Formula & Space group & Case & Functional & Remark & Result \\
\hline
monoclinic HfO2 & No. 14 & Ca_Hf-Cu_i associate, lowest-energy configuration for each charge state & HSE06 & the supercell may bias an open shell's anisotropy; not checked against measurements & CTL (+1/0) referenced to the valence band edge, cell volume changed hydrostatically by -1.5% 1.093 eV; CTL (+1/0) referenced to the valence band edge, cell volume changed hydrostatically by +1.5% 1.095 eV; CTL (+1/0) referenced to the valence band edge, -2% in-plane biaxial strain on (001) 1.158 eV; CTL (+1/0) referenced to the valence band edge, +2% in-plane biaxial strain on (001) 1.079 eV; (+1/0) charge transition level above the VBM at -1% strain under uniaxial stress along [100] 1.097 eV; (+1/0) charge transition level above the VBM at +1% strain under uniaxial stress along [100] 1.080 eV \\
bixbyite In2O3 & Ia-3 & Ga on In's site next to a vacancy of In, in its lowest form at each charge & HSE06 & the supercell may bias an open shell's anisotropy; not checked against measurements & CTL (0/-1) referenced to the valence band edge, cell volume changed hydrostatically by -1.5% 2.147 eV; defect level (0/-1) above Ev with -2% biaxial strain in the (001) plane, in the energetically preferred orientation 1.971 eV; defect level (0/-1) above Ev with +2% biaxial strain in the (001) plane, in the energetically preferred orientation 2.141 eV; Fermi level above EV at which the stable charge state changes between 0 and -1, for the lowest-energy defect orientation at -1% strain under uniaxial stress along [110] 2.139 eV; Fermi level above EV at which the stable charge state changes between 0 and -1, for the lowest-energy defect orientation at +1% strain under uniaxial stress along [110] 2.205 eV \\
α-GaN & - & Be_Ga-Mn_Ga associate, lowest-energy configuration for each charge state & HSE06 & not checked against measurements & CTL (+1/0) referenced to the valence band edge, cell volume changed hydrostatically by -1.5% 0.972 eV; CTL (+1/0) referenced to the valence band edge, cell volume changed hydrostatically by +1.5% 0.983 eV; CTL (+1/0) referenced to the valence band edge, +2% in-plane biaxial strain on (001) 0.754 eV; Fermi level above EV at which the stable charge state changes between +1 and 0, for the lowest-energy defect orientation at -1% strain under uniaxial stress along [100] 0.924 eV; Fermi level above EV at which the stable charge state changes between +1 and 0, for the lowest-energy defect orientation at +1% strain under uniaxial stress along [100] 0.889 eV \\
periclase (MgO) & - & Ga_Mg-N_O associate, lowest-energy configuration for each charge state & HSE06 & the pair may not be bound; the supercell may bias an open shell's anisotropy; not checked against measurements & CTL (+2/+1) referenced to the valence band edge, cell volume changed hydrostatically by -1.5% 0.332 eV; CTL (+2/+1) referenced to the valence band edge, cell volume changed hydrostatically by +1.5% 0.433 eV; defect level (+2/+1) above Ev with -2% biaxial strain in the (001) plane, in the energetically preferred orientation 0.243 eV; defect level (+2/+1) above Ev with +2% biaxial strain in the (001) plane, in the energetically preferred orientation 0.466 eV; Fermi level above EV at which the stable charge state changes between +2 and +1, for the lowest-energy defect orientation at -1% strain under uniaxial stress along [110] 0.319 eV; Fermi level above EV at which the stable charge state changes between +2 and +1, for the lowest-energy defect orientation at +1% strain under uniaxial stress along [110] 0.331 eV \\